Computed values

zinc tin phosphide (101)/zinc silicon arsenide (101) heterojunction, coincidence cell 2 / r2SCAN+rVV10 with HSE06 band edges (remark: not checked against measurements) / VBO (ZnSnP2 relative to ZnSiAs2) -0.23 eV / CBO (ZnSnP2 relative to ZnSiAs2) -0.20 eV
hafnium(10-11)/barium indate (100) / r2SCAN+rVV10 with HSE06 band edges (remark: this method failed a lab check: a barrier's change between two metals on one substrate) / barrier height ΦBn -0.50 eV / barrier height ΦBp 2.67 eV
amorphous Y1O0.91N0.39 on 4H-SiC / DFT-r2SCAN (remark: a learned potential made the glass) / mass density of the insulator 4.781 g/cm³ / insulator ε∞ 4.551
P63/mmc BN(0001) on R-3 Y6WO12(10-11) / r2SCAN+rVV10 / work of separation 0.76 J/m2 / smallest cross-interface atomic separation 1.52 Å / interface dipole 0.85 eV